Formula  Symmetry  Case  Functional  Substitution energy E_sub [eV]
Hf2N6Nb3Ta  P3m1  Ti_Hf (site 1 of 2), 1 out of 8  PET-OMat-S (machine-learned potential)  0.00
C3NNb6  R3  P_C (site 1 of 3), 1 out of 12  DFT (r2SCAN)  1.11